1. Mo(acac)3/NH₃ thermal ALD of Mo on the Mo(110) substrate with an extra H₂ step ending each cycle, doses: 10 Pa for 2 s then 100 Pa for 10 s then 100 Pa for 10 s, with 5 s purges, acac: acetylacetonate: a mean-field microkinetic model on RPBE//rev-vdW-DF2 (worse than guessing on published processes) (remark: this model missed its lab check; the precursor already loosens a ligand as it lands; the model has no sink for the precursor's carbon, so any that stays limits growth; no growth of Mo, with solid Mo2C favoured; that may be false, as this functional puts deposition too far uphill) net Mo growth per cycle (100 °C) 0.00 atoms/nm², net Mo growth per cycle (200 °C) 0.00 atoms/nm², net Mo growth per cycle (400 °C) 0.00 atoms/nm²
2. thermal ALD of Mo3Si on Si-terminated Mo3Si(110) from Mo((CH3)3CN)2(N(CH3)2)2, then SiH3CH3, doses: 10 Pa for 2 s then 100 Pa for 10 s, with 5 s purges: a mean-field microkinetic model on optB88-vdW//rev-vdW-DF2 (worse than guessing on published processes) (remark: this model missed its lab check; growth from the precursor alone may be false; the model has no sink for the precursor's carbon, so any that stays limits growth; saturation is unsure, as dense layers rebuild the surface; no growth of Mo3Si, with solid Si3N4 favoured; that may be false, as this functional puts deposition too far uphill; not yet steady) net Mo growth per cycle (200 °C) 0.00 atoms/nm², net Si growth per cycle (200 °C) 0.00 atoms/nm²